Calculated properties

| Compound | Case | Functional | Remark | Energy of the oxygen vacancy filling reaction with half a molecule of Cl₂ (defect charge 0 unfilled and +1 filled, Fermi level at the conduction band minimum, negative if favoured) [eV] | Energy of the oxygen vacancy filling reaction with half a molecule of Cl₂ (defect charge +2 unfilled and +1 filled, Fermi level at the conduction band minimum, negative if favoured) [eV] |
|---|---|---|---|---|---|
| Cl on O's site in amorphous InGaZnO4 (cooled at 3 K/ps) | at an O site originally bonded to Ga at 1.89 Å, Ga at 1.89 Å, Ga at 1.92 Å | HISS | a learned potential made the glass; not checked against measurements; one site in one model; includes a lasting rearrangement of the glass | -1.89 | -0.99 |